Zr36SiO36 [Cm]; GGA-PBEsol; theoretical energy band gap 0.0 eV
Mo3ReSi8 [P4/mmm]; r²SCAN; density ρ 7.30 g/cm3; energy above the convex hull of competing phases 29 meV per atom; cohesive energy of the solid 5.57 eV atom⁻¹; total density of states (TDOS) at EF 0.22 per eV per atom
CuGeO3 [Pmmn], (102) surface; r²SCAN+U+rVV10; surface formation energy 0.3 J m-2
BiAsSe3 [P21/c]; the study of doping limits (r²SCAN+rVV10, against HSE06's band edges); E_CBM − E_pin for n-type doping 0.26 eV